Q: What does r2SCAN give for Th diffusion along the coincidence interface of Ir(111) with bcc Ta(110) (matched at 6:5 surface cells, rotated by 19.5°, Ta strained by 0.8% and -1.3%) (remark: this method missed its lab check; an idealized interface)?
A: The ΔE_sub of Th relative to the most stable Th state there is 0.06 eV and the ΔE(Th_Ir–V_Ir) vs. the lowest-energy Th configuration there is 0.00 eV.

Q: What does B3LYP-D4/C-PCM with no outer waters give for the aqueous [Ge(C6H4O2)2(OH)(H2O)]⁻ ion (octahedral, singlet, ligand bound by 4 phenolic O; ligand, in any protonation state: catecholate)?
A: The highest harmonic vibrational frequency is 3812 cm⁻¹.